Crystal  Space group  Case  Functional  Remark  Result
UCd2O5  No. 15  (001)-plane biaxial strain: +3%  PET-MAD-S 1.6 (machine-learned potential)  -  energy relative to the unstrained structure 9.306 meV atom⁻¹; mean biaxial stress (tension positive) 3.489 GPa
Mg2Pt9Pd  No. 123  -  r²SCAN  -  E_f -0.45 eV atom⁻¹
KZnBi  P4/nmm  -  GGA-PBEsol  -  E_f -0.25 eV atom⁻¹
Mg5In  No. 38  -  HSE  -  average DOS within approximately ±0.2 eV of the Fermi level 0.366 states/eV per atom
Hf4MoWPb2  No. 123  (100)-plane biaxial strain: +3%  r²SCAN  -  average DOS within approximately ±0.2 eV of the Fermi level 0.459 states/eV per atom; mean biaxial stress (tension positive) 3.925 GPa
Hf3TaS2Te5Se  No. 6  (010)-plane biaxial strain: -1.5%  r²SCAN  -  computed energy band gap 0.00 eV
CdHgS2  Pna21  -  Stillinger-Weber (force field)  -  cell volume per atom 25.0 Å³/atom
CuTa3Nb2Ru6  No. 99  -  HSE  -  average DOS within approximately ±0.4 eV of the Fermi level 0.320 states/eV per atom
Co2NiAl  Fm-3m  -  GGA-PBEsol  -  average DOS within approximately ±0.2 eV of the Fermi level 0.986 states/eV per atom; ⟨vF⟩ 2.134 10⁵ m/s; spin polarization near EF -52.32 %; maximum site-projected spin moment 0.976 Bohr magnetons; magnetocrystalline anisotropy energy (positive for an easy axis) 0.000 meV atom⁻¹; magnetocrystalline anisotropy energy density (positive for an easy axis) 0.000 MJ/m³
MgIrSn2  No. 63  uniaxial strain ε = -1.5% along [001]  MS-PBEl  -  computed energy band gap 0.00 eV
C5H4N2O3S2  No. 2  (001)-plane biaxial strain: -2.4%  r²SCAN  -  electron effective mass 2.26 m0
Mg3Y2Lu2Co2  No. 12  C2/m atomic arrangement with 42% mixed pairs  r²SCAN  -  crystallographic density Dx 5.750 g/cm³; mean nearest-neighbour (NN) spacing 2.728 Å; cell length a 16.22 Å; unit cell dimension b 7.341 Å; c 7.424 Å; angle β between the conventional lattice vectors a and c 110.1 °
CoPt7  Fm-3m  -  MS0  doubtful: the cell isn't fully relaxed  E_f -0.06 eV atom⁻¹
MnRh3O8  R-3m  -  GAM  doubtful  average DOS within approximately ±0.4 eV of the Fermi level 0.654 states/eV per atom; spin polarization near EF 36.65 %; maximum site-projected spin moment 3.147 Bohr magnetons
Ge2CuS3  P-3m1  -  HSE  -  computed energy band gap 0.00 eV
In7GaTe3Se5  No. 156  -  optB88-vdW  doubtful: the gap is so narrow that the bands may be crossed or inverted  computed energy band gap 0.14 eV
Sn2TiSe3Te3  No. 8  -  PET-MAD-S 1.6 (machine-learned potential)  doubtful: it includes the strain energy of another functional's geometry  E_f -0.49 eV atom⁻¹
LuN2  Fm-3m  -  DFT-LDA  -  cell volume per atom 11.9 Å³/atom
Mg2SnHg2S5  No. 160  pressure: 12 GPa  r²SCAN  -  volumetric strain -11.59 %
Ba2HfS4  No. 55  -  mBEEF  doubtful: it includes the strain energy of another functional's geometry  E_f -2.10 eV atom⁻¹
Pd2Te3  No. 166  -  r2SCAN+rVV10  -  cell length a 4.044 Å; c 50.19 Å; crystallographic density Dx 8.347 g/cm³; mean nearest-neighbour (NN) spacing 2.675 Å
Ta8Nb2Pd  No. 12  -  vdW-DF3-opt1  -  average DOS within approximately ±0.4 eV of the Fermi level 0.985 states/eV per atom
ZrAuF6  No. 225  -  PET-MAD-S 1.6 (machine-learned potential)  -  E_f -2.74 eV atom⁻¹
SnZrMoSe6  No. 156  -  r2SCAN+rVV10  -  cell volume per atom 24.0 Å³/atom
Mn6InGa3Al2  No. 8  -  DFT-LDA  -  net magnetic moment μ 1.17 Bohr magnetons per atom
YbLa2O4I  No. 123  -  GGA-PBEsol  doubtful: two programs disagree under PBEsol  average DOS within approximately ±0.2 eV of the Fermi level 0.618 states/eV per atom
MnCu3Te4  No. 111  with the lattice vectors of MnFe3Te4  HSE  -  average DOS within approximately ±0.2 eV of the Fermi level 0.426 states/eV per atom; spin polarization near EF 12.18 %; maximum site-projected spin moment 4.063 Bohr magnetons
YAgCuGa  No. 216  -  r²SCAN  without LO-TO splitting  highest phonon wavenumber at q = 0 (without LO–TO splitting) 188 cm⁻¹
Cd5ZnSSe5  No. 156  (0001)-plane biaxial strain: -2%  GGA-PBEsol  -  computed lowest direct bandgap 0.432 eV
LaCoIn5  P4/mmm  +1.5% shear strain between [100] and [001]  r²SCAN  -  mean nearest-neighbour (NN) spacing 2.872 Å; smallest first-neighbour distance of cobalt 2.700 Å; maximum distance from Co to its first-shell neighbors 2.745 Å
LaZnGeI  No. 166  -  r2SCAN+D3(BJ)  -  cell volume per atom 29.0 Å³/atom
In2AlSb3  No. 44  -  GGA-PBEsol  without LO-TO splitting  highest phonon wavenumber at q = 0 (without LO–TO splitting) 300 cm⁻¹